First-principles data

- MgAlSiP3 in Cm, #8, temperature: 300: Boltzmann equation in r2SCAN isotropic average of the lattice thermal conductivity at 300 K at the r2SCAN level 35.7 W m⁻¹ K⁻¹, minimum principal component of κ_ph(300 K) from the BTE at the r²SCAN level 30.52 W m⁻¹ K⁻¹, ratio of maximum to minimum directional lattice thermal conductivity at 300 K from the Boltzmann transport equation with the r2SCAN functional 1.40, mean relative phonon linewidth at 300 K (BTE, r2SCAN) 0.48 %, r2SCAN BTE coherent share of κ_lat at 300 K 0.23 %
- gadolinium aluminate perovskite: Boltzmann equation in r2SCAN (remark: without scattering by spins) ratio of maximum to minimum directional lattice thermal conductivity at 300 K from the Boltzmann transport equation with the r2SCAN functional 1.28, minimum principal component of κ_ph(300 K) from the BTE at the r²SCAN level 8.64 W m⁻¹ K⁻¹, lattice thermal conductivity (κ_xx + κ_yy + κ_zz)/3 at 300 K (r2SCAN, BTE) 9.90 W m⁻¹ K⁻¹
- Ba3In2Ge4 in P31m, #157: r²SCAN E_f -0.6 eV atom⁻¹
- Cs2Hf3O6(O2) in Immm, #71, (100) face: r²SCAN surface energy 0.0 J/m2
- Ag2InGaTe2Se2 in Pc, #7: strained cells' stresses (r2SCAN) longitudinal modulus C_L as entered in AMSET 68 GPa
- CsMnO2 in I-42d, #122: r2SCAN+U total magnetic moment per atom 1.0 μB per atom
- CaMgTe2 in R-3m, #166, bands: hse06, direction: fastest, kelvin: 300, field: 100, length: 50: ensemble Monte Carlo (on r2SCAN's valleys corrected by HSE06) electron peak velocity v_peak 1.28 10⁷ cm/s, field strength at which the electron drift velocity rises to 90% of its maximum 72 kV/cm, field strength at which the electron drift velocity v_d peaks 110 kV/cm, drop in electron drift velocity from its peak to its value at twice the peak field 23 %, electron drift velocity v_d at E = 100 kV/cm 1.27 10⁷ cm/s, mean electron energy ⟨E⟩ (F = 100 kV/cm) 0.157 eV
- ZnSc8Ti9N18 in C2/m, #12: r²SCAN density 4.98 g/cc, ΔE vs. competing phases 36 meV atom⁻¹, crystal binding energy relative to isolated atoms 6.43 eV atom⁻¹, density of states at the Fermi level 0.29 per eV per atom
- BiMnSnO5 in Pbam, #55, temperature: 300: r2SCAN+U (remark: without scattering by spins) phonon thermal conductivity κ_ph in the direction where it is highest, from the Boltzmann equation with r2SCAN+U at 300 K 3.09 W m⁻¹ K⁻¹, average lattice thermal conductivity of the isotopically pure crystal at 300 K (BTE, r2SCAN+U) 2.75 W m⁻¹ K⁻¹, r2SCAN+U phonon thermal conductivity in the a direction at 300 K from Boltzmann transport theory 2.21 W m⁻¹ K⁻¹, r2SCAN+U phonon thermal conductivity in the b direction at 300 K from the Boltzmann transport equation 3.09 W m⁻¹ K⁻¹, κ_L along c at 300 K (r2SCAN+U, phonon BTE) 2.85 W m⁻¹ K⁻¹
- Hg2SnSiP4 in I-4, #82: r2SCANh cell volume per atom 23 Å^3/atom
- Bi2SnS4 in R-3m, #166: r²SCAN density 5.95 g/cc, ΔE vs. competing phases 43 meV atom⁻¹, crystal binding energy relative to isolated atoms 3.19 eV atom⁻¹
- Cs2NiTe2 in Pnnm, #58: r2SCAN's bands fitted to HSE06's (with spin-orbit coupling) E_g used (HSE06+SOC, < 0 for band overlap) 1.68 eV
- MgSc3N4 in Pm-3m: GGA-PBEsol E_f -1.6 eV atom⁻¹
- ZnGa2GeP4 in I-42m, temperature: 300: r²SCAN c-axis phonon thermal conductivity κ_ph at T = 300 K (Boltzmann transport equation, r²SCAN meta-GGA) 57.10 W m⁻¹ K⁻¹
- W3Si2O13 in P31m: r2SCAN+U, of the electrons alone, at long wavelengths birefringence 0.089, RI 1.936
- Hf4Ni4Ga2SbAs in C2, #5: Meep, on r2SCAN with the gap of HSE06 wire-grid PER at 365 nm 66.4 dB, WGP transmission T (λ = 365 nm) 58 %